Calculations on the reaction Si-O + CH3OH → Si-OCH3 + H-O of one molecule with one Si-O bond in amorphous Si2N2O (at one 1.64 Å bond picked as typical, with the attacked Si bonded to 1 O and 3 N, and the leaving O to 2 Si at an angle of 128° to the bond) with r2SCAN+rVV10 (remark: not checked against measurements; a learned potential made the glass; other bonds change too) yield a ΔE(free molecule + empty glass → pre-reaction complex) of 0.43 eV.
With PBE0-D3(BJ) on r2SCAN+rVV10 geometries, we obtain for the reaction Sr-O + H2 → Sr-H + H-O of one molecule with one Sr-O bond in amorphous SrTiO$_3$ network (at one 2.48 Å bond picked as typical, with the attacked Sr bonded to 6 O, and the leaving O to 1 Ti and 3 Sr at angles of 99°, 110° and 149° to the bond) (remark: not checked against measurements; a learned potential made the glass; other bonds change too; the search is unsure in glasses with a metal) a ΔE(free molecule + empty glass → pre-reaction complex) of 0.48 eV.
With rev-vdW-DF2 on r2SCAN+rVV10 geometries, we obtain for the reaction Si-Si + H2 → Si-H + H-Si of one molecule with one Si-Si bond in amorphous Si$_{44}$O$_{66}$ (SiOₓ, x = 1.5) (at one 2.34 Å bond picked as typical, with the attacked Si bonded to 2 O and 2 Si, and the leaving Si to 4 Si at angles of 96°, 97° and 104° to the bond) (remark: not checked against measurements; the glass is a bond-switching model) a ΔE(free molecule + empty glass → pre-reaction complex) of 0.40 eV.
With rev-vdW-DF2 on r2SCAN+rVV10 geometries, we obtain for the reaction Mg-O + H2 → Mg-H + H-O of one molecule with one Mg-O bond in amorphous MgSiO$_3$ network (at one 2.21 Å bond picked as typical, with the attacked Mg bonded to 5 O, and the leaving O to 2 Si and 1 Mg at angles of 90° and 120° to the bond) (remark: not checked against measurements; a learned potential made the glass; other bonds change too; the search is unsure in glasses with a metal) a ΔE(free molecule + empty glass → pre-reaction complex) of -0.14 eV.
Calculations on the reaction Si-O + HCl → Si-Cl + H-O of one molecule with one Si-O bond in Si$_{40}$O$_{40}$N$_{18}$C$_{10}$H$_{14}$ model of amorphous SiOCN with 11 at.% hydrogen (at one 1.62 Å bond picked as typical, with the attacked Si bonded to 3 O and 1 N, and the leaving O to 2 Si at an angle of 120° to the bond) with r2SCAN on r2SCAN+rVV10 geometries (remark: not checked against measurements; the glass is a bond-switching model) yield a ΔE(free molecule + empty glass → pre-reaction complex) of 0.06 eV.
Calculations on the reaction B-O + H2S → B-SH + H-O of one molecule with one B-O bond in BPSG dielectric containing three boron and two phosphorus atoms per 14 silicon atoms (represented by Si$_{28}$B$_6$P$_4$O$_{75}$) (at one 1.35 Å bond picked as typical, with the attacked B bonded to 3 O, and the leaving O to 1 B and 1 Si at an angle of 142° to the bond) with rev-vdW-DF2 on r2SCAN+rVV10 geometries (remark: not checked against measurements; the glass is a bond-switching model) yield a ΔE(free molecule + empty glass → pre-reaction complex) of -0.07 eV.
With rev-vdW-DF2 on r2SCAN+rVV10 geometries, we obtain for the reaction Si-Si + CH3OH → Si-OCH3 + H-Si of one molecule with one Si-Si bond in a-SiC:H (42 at.% H, Si$_{40}$C$_{44}$H$_{60}$) (at one 2.39 Å bond picked for a low transition state, with the attacked Si bonded to 2 C and 2 Si, and the leaving Si to 1 H, 2 C and 1 Si at angles of 98°, 116° and 116° to the bond) (remark: not checked against measurements; the glass is a bond-switching model) a ΔE(free molecule + empty glass → pre-reaction complex) of 0.35 eV.
With PBE0-D3(BJ) on r2SCAN+rVV10 geometries, we obtain for the reaction Si-Si + HCl → Si-Cl + H-Si of one molecule with one Si-Si bond in amorphous H$_{12}$Si$_{108}$ (a-Si:H, 10 at.% H) (at one 2.29 Å bond picked as typical, with the attacked Si bonded to 1 H and 3 Si, and the leaving Si to 4 Si at angles of 103°, 113° and 123° to the bond) (remark: not checked against measurements; a learned potential made the glass; some cells of the glass have a lower form) a ΔE(free molecule + empty glass → pre-reaction complex) of 0.63 eV.
Calculations on the reaction Ga-O + NH3 → Ga-NH2 + H-O of one molecule with one Ga-O bond in amorphous InGaZnO$_4$ network (at one 1.85 Å bond picked for a low product, with the attacked Ga bonded to 5 O, and the leaving O to 1 Ga and 2 In at angles of 97° and 150° to the bond) with PBE0-D3(BJ) on r2SCAN+rVV10 geometries (remark: not checked against measurements; a learned potential made the glass; other bonds change too; the search is unsure in glasses with a metal; includes a lasting rearrangement of the glass) yield a ΔE(free molecule + empty glass → pre-reaction complex) of -0.20 eV.
With r2SCAN on r2SCAN+rVV10 geometries, we obtain for the reaction Zn-O + HF → Zn-F + H-O of one molecule with one Zn-O bond in amorphous Zn$_2$SiO$_4$ network (at one 2.05 Å bond picked as typical, with the attacked Zn bonded to 4 O, and the leaving O to 1 Si and 2 Zn at angles of 104° and 116° to the bond) (remark: not checked against measurements; a learned potential made the glass; the search is unsure in glasses with a metal) a ΔE(free molecule + empty glass → pre-reaction complex) of -0.13 eV.
Calculations on the reaction P-O + CH3OH → P-OCH3 + H-O of one molecule with one P-O bond in Si$_{32}$P$_4$O$_{74}$ supercell representing PSG with Si/P = 8 (at one 1.56 Å bond picked as typical, with the attacked P bonded to 4 O, and the leaving O to 1 P and 1 Si at an angle of 124° to the bond) with r2SCAN on r2SCAN+rVV10 geometries (remark: not checked against measurements; the glass is a bond-switching model) yield a ΔE(free molecule + empty glass → pre-reaction complex) of 0.36 eV.
Calculations on the reaction Si-H + HCl → Si-Cl + H2 of one molecule with one Si-H bond in Si-rich a-SiN:H with 13 at.% H (Si$_{52}$N$_{56}$H$_{16}$ model) (at one 1.48 Å bond picked as typical, with the attacked Si bonded to 1 H, 2 N and 1 Si, and the leaving H to 1 Si) with r2SCAN+rVV10 (remark: not checked against measurements; the glass is a bond-switching model) yield a ΔE(free molecule + empty glass → pre-reaction complex) of 0.45 eV.
Calculations on the reaction As-As + HF → As-F + H-As of one molecule with one As-As bond in amorphous As$_2$Se$_3$ network (at one 2.46 Å bond picked as typical, with the attacked As bonded to 2 Se and 1 As, and the leaving As to 2 Se and 1 As at angles of 88° and 105° to the bond) with rev-vdW-DF2 on r2SCAN+rVV10 geometries (remark: not checked against measurements; a learned potential made the glass) yield a ΔE(free molecule + empty glass → pre-reaction complex) of -0.41 eV.
Calculations on the reaction Si-O + HBr → Si-Br + H-O of one molecule with one Si-O bond in a-SiOC (9 at.% C, H-free, Si$_{42}$C$_{10}$O$_{64}$ supercell) (at one 1.63 Å bond picked as typical, with the attacked Si bonded to 4 O, and the leaving O to 2 Si at an angle of 134° to the bond) with r2SCAN on r2SCAN+rVV10 geometries (remark: not checked against measurements; the glass is a bond-switching model) yield a ΔE(free molecule + empty glass → pre-reaction complex) of -0.06 eV.
Calculations on the reaction Ge-S + HBr → Ge-Br + H-S of one molecule with one Ge-S bond in amorphous GeS$_2$ network (at one 2.22 Å bond picked as typical, with the attacked Ge bonded to 4 S, and the leaving S to 2 Ge at an angle of 106° to the bond) with r2SCAN+rVV10 (remark: not checked against measurements; a learned potential made the glass) yield a ΔE(free molecule + empty glass → pre-reaction complex) of -0.34 eV.
With r2SCAN on r2SCAN+rVV10 geometries, we obtain for the reaction Si-O + CH3OH → Si-OCH3 + H-O of one molecule with one Si-O bond in organosilicate glass (SiCOH) with one methyl group to three Si (modelled as Si30C10O55H30) (at one 1.63 Å bond picked for a low product, with the attacked Si bonded to 3 O and 1 C, and the leaving O to 2 Si at an angle of 151° to the bond) (remark: not checked against measurements; the glass is a bond-switching model) a ΔE(free molecule + empty glass → pre-reaction complex) of 0.12 eV.